| crystal | system | method | remark | result |
|---|---|---|---|---|
| interstitial O near the interface of amorphous HfO2 on amorphous InGaZn4O7 | 1.6 Å into the amorphous HfO2 from interface 2, bonded to 1 O at charge +2, bonded to 1 Hf + 1 In + 2 Zn at charge -2 | HSE06 | one site in one model; a metastable level; its depth differs with its charge; this method missed its lab check | trap energy ET − EV for the +1/0 transition, with respect to the a-InGaZn₄O₇ valence band 1.95 eV; (+1/0) charge transition level below the CBM of amorphous InGaZn₄O₇ 0.52 eV; trap energy ET − EV for the +1/0 transition, with respect to the a-HfO₂ valence band 1.92 eV; (+1/0) charge transition level below the CBM of amorphous HfO₂ 3.63 eV |
| Al-site Zn near the a-Al₂O₃/a-InGaZn₄O₇ interface | distance to interface 2 = 0.1 Å, in a-Al₂O₃, O coordination number 4 | HISS | one site in one model; the same calculation in HSE06 missed its lab check | trap energy ET − EV for the 0/-1 transition, with respect to the a-InGaZn₄O₇ valence band 1.29 eV |